Simulation summary

1. Al2SbAs [P-4m2], interstitial Ni, an ordered alloy, in the growth that favours it most, with chemical potentials relative to the elements of -0.86 eV for Ni: r2SCAN+rVV10 with HSE06 band edges (remark: a lower state may be missing; not checked against measurements) defect formation energy at the valence band maximum (q = +2) 1.73 eV, defect formation energy at the valence band maximum (q = +1) 1.73 eV, defect formation energy at the valence band maximum (q = 0) 2.04 eV, defect formation energy at the valence band maximum (q = -1) 3.80 eV, defect formation energy at the valence band maximum (q = -2) 5.32 eV, formation energy (EF = Eg/2) 2.04 eV
2. OSr(1 1 1) slab [#225], slab model cut with steps, 17.9 Å thick, lateral cell dimensions 7.30 by 7.30 Å, included angle 60°: r2SCAN meta-GGA (remark: may depend on the slab's thickness; may be a surface state) smaller of the 2 distinct ionization energies 2.77 eV, ionization potential, higher of its 2 distinct values 4.52 eV